Simulation summary

silver carbonate (P21/m)
functional: HSEsol
theoretical minimum direct energy gap: 2.597 eV